With LAK, we obtain for an O vacancy in a stack of amorphous Al2O3 between Mo(110) electrodes with 6.2 more O per nm² (1.2 Å from the electrode's outer plane at interface 2, at a site bonded to 1 Al + 3 Mo, 8.9×10¹³ per cm²) (remark: one site in one model; unstable Bader basins) a change in the electrode's Bader electron count caused by the defect of 0.88.
Calculations on an extra H atom at an interstitial site in a stack of amorphous ZrO2 between TiN(001) electrodes (1.8 Å from the electrode's outer plane at interface 1, 8.6×10¹³ per cm²) with GGA-PBEsol (remark: one site in one model) yield a change in the electrode's Bader electron count caused by the defect of 0.22 and a Bader charge of the H atom of -0.56 e.